DFT results

Ti3CuGa3 (space group C2/m), neutral Ti-on-Ga antisite (next to 1 Cu, 3 Ga and 7 Ti), 42-atom cell, from the pure elements by GGA-PBEsol → energy of formation 1.43 eV
AlGaNP (space group P-4m2, no. 115), Sn atom occupying an Al lattice site, 1-in-8 replacement by r²SCAN → lattice parameter along the a axis 3.534 Å, length of lattice vector c 9.888 Å, average distance from the dopant site to its 2 nearest neighbors 2.190 Å, ΔV_atom/V_atom 2.040 %
YMg2 (space group I4_1/amd, no. 141), (001) surface, 20.6 Å thick film by r²SCAN+D3(BJ)-ATM+SOC → calculated VBM–CBM gap 0.00 eV
Au2Rb2SeTe (space group Amm2, no. 38), (010) surface, 14.0 Å thick film by HSE (remark: doubtful: the cells may differ in a second way, such as a distortion that only some of them made, so their differences needn't come from the stated change) → surface formation energy 0.13 J m-2
NiSi (space group Pmmn, no. 59), Sn atom occupying a Si lattice site, 1-in-16 replacement by MS1 (remark: doubtful: the cells may differ in a second way, such as a distortion that only some of them made, so their differences needn't come from the stated change) → near-Fermi-level density of states (DOS, window half-width ≈ 0.4 eV) 0.290 states/eV per atom
HfSe3 (space group P2_1/m, no. 11), Au atom occupying a Hf lattice site, 1-in-8 replacement by MS0 → near-Fermi-level density of states (DOS, window half-width ≈ 0.4 eV) 0.199 states/eV per atom
TiPbO3 (space group C2/m, no. 12) by r²SCAN → smallest interatomic separation 1.816 Å
cubic Mg2Si, (311) surface, 22.9 Å thick film by HSE → CBM depth below vacuum 3.52 eV